First-principles data

## intermetallic LaGa2Al2 in I4/mmm, tetragonal
r²SCAN results
mean atomic volume: 20.3 A^3/atom

## GaAl4Sb5 in Imm2, (100) surface
the study of adsorption in HSE06 (starting from r2SCAN+rVV10's structures) results
E_ad of O using HSE06: 0.10 eV
E_ad of S using HSE06: -0.28 eV
E_ads(O) − E_ads(S) (HSE06): 0.38 eV

## Rb4PrBiI10O30 in C2, monoclinic
r²SCAN results
theoretical density: 5.03 g/cm³
decomposition energy ΔE_d (compound minus competing phases): 0 meV/atom

## magnesium zinc tin arsenide MgZnSn2As4 in I-4, tetragonal, Cl(i) center
r2SCAN+rVV10, against HSE06's band edges results
donor level below the CBM: 0.34 eV
defect acceptor level above the valence band edge: 0.76 eV
depth of the defect's deepest level from the nearer band edge: 0.34 eV

## intermetallic Fe5CoGa2 in P-4m2, tetragonal, (112) surface
r²SCAN results
E_surf: 1.90 J/m2

## strontium lanthanum scandium oxide SrLa2Sc2O7 in I4/mmm, tetragonal
HSE06 results
theoretical min. direct gap: 5.06 eV

## intermetallic PdPtBi2 in P-3m1, trigonal
r2SCAN+rVV10 results
ΔE_f: -0.29 eV/atom

## PdSeO4 in C2/c
r²SCAN results
theoretical density: 4.49 g/cm³
decomposition energy ΔE_d (compound minus competing phases): 77 meV/atom
cohesive energy (E_coh): 3.55 eV/atom